Simulation summary

Formula, System, Method, Remark, Result
β-Si₃N₄(0001) with surface group densities of 6.0 nm⁻² for NH₂ and 6.0 nm⁻² for NH, "etch step (*N)2(*NH)ZrF + HF(g) → (*N)2ZrF2···*NH2 (HF adding across the Zr-N back bond (to *NH); Zr in place of the reacting Si atom; the site also has a dative bond to *NH), 1.50 nm² cell", rev-vdW-DF2//r²SCAN+rVV10, r2SCAN+rVV10 missed its lab check on barriers, activation barrier (from the adsorbed state) 0.68 eV; transition-state energy (relative to the separated reactants) -0.06 eV; reverse barrier 1.51 eV; overall barrier (largest rise from any state to a later one) 0.68 eV
(2×1)-reconstructed Si₀.₅Ge₀.₅(100) surface with each dimer atom terminated by one fluorine atom, "etch step (*Si)GeF3 + HF(g) → *SiH + GeF4(g) (HF breaking the last Ge-Si back bond; once the site has reacted with 2 F2), at the Ge that starts bonded to F at 1.70, F at 1.76, F at 1.76, F at 2.27 and Si at 2.37 Å, whose 2.37 Å bond breaks, 1.22 nm² cell", rev-vdW-DF2//r²SCAN+rVV10, r2SCAN+rVV10 missed its lab check on barriers; one random arrangement of the alloy, "activation barrier (from the adsorbed state) 1.90 eV; transition-state energy (relative to the separated reactants) 1.61 eV; overall barrier (largest rise from any state to a later one, desorption included) 1.90 eV"
a-SiO₂ with 4.1 F/nm², "ligand transfer F* + CCl4 → Cl* + CFCl3, which hands Cl to a top Si atom (originally bonded to 3 O and 1 F), 1.45 nm² cell", rev-vdW-DF2//r²SCAN+rVV10, "r2SCAN+rVV10 missed its lab check on barriers; a higher saddle may lie on the way; one patch of a glass that a learned potential made; the saddle covers only part of the step; the saddle may be that of another motion; the surface is metastable, as it has a lower form", "activation barrier (from the adsorbed state) 2.22 eV; transition-state energy (relative to the separated reactants) 1.80 eV; reverse barrier (from the adsorbed products) 1.49 eV; overall barrier (largest rise from any state to a later one, desorption included) 2.22 eV"
mono-F-terminated Si(100)-(2×1) (one F bonded to each dimer atom), "etch step F(g) → F (on the site's own Si), with the surface's Ge-Si (the named bond) parted (the first reaction of F• near the Si-Ge back bond of (*Ge)2(*SiF)SiF; Ge in place of two of the site's Si neighbours), 1.18 nm² cell", HSE06-D3(BJ)//r²SCAN+rVV10, this method missed its lab check on barriers; a barrierless path may exist; a lower path may exist; another bond may react more easily; semilocal DFT tends to lower or remove radicals' barriers; the etchant has already bound at the start; the path was followed in a higher electronic state; the saddle may be that of another motion, activation barrier (from the start of the path) 0.30 eV; transition-state energy (relative to the separated reactants) -2.13 eV
Ge(001) surface with a 2×1 surface unit cell and H termination, "reaction AsH3(g) + H* → AsH2* + H2(g) (exchange with a surface group; the two bonds swap partners) at a surface Ge atom, 2.56 nm² cell", HSE06-D3(BJ)//r²SCAN+rVV10, not checked against measurements, "activation barrier (from the adsorbed state) 1.94 eV; transition-state energy (relative to the separated reactants) 1.61 eV; reverse barrier (from the adsorbed products) 2.28 eV; overall barrier (largest rise from any state to a later one, desorption included) 1.94 eV"
otherwise H-covered Ge(001) with a (2×1) reconstruction, "reaction AsH3(g) → AsH2* + H* (dissociative adsorption; AsH2 goes to the Ge atom and H to the Sn atom) at the two atoms of one dimer (bare Ge and bare Sn), 2.56 nm² cell", rev-vdW-DF2//r²SCAN+rVV10, r2SCAN+rVV10 missed its lab check on barriers; a lower path may exist, activation barrier (from the adsorbed state) 0.83 eV; transition-state energy (relative to the separated reactants) 0.19 eV; reverse barrier 1.35 eV
(2×2) reconstruction of clean GaAs(111)B, "reaction H2S(g) → SH* + H* (dissociative adsorption) at two atoms of one trimer (bare As and bare As), 1.66 nm² cell", ωB97M-V//r²SCAN+rVV10, r2SCAN+rVV10 missed its lab check on barriers, activation barrier (from the adsorbed state) 2.10 eV; transition-state energy (relative to the separated reactants) 1.87 eV; overall barrier (largest rise from any state to a later one) 2.10 eV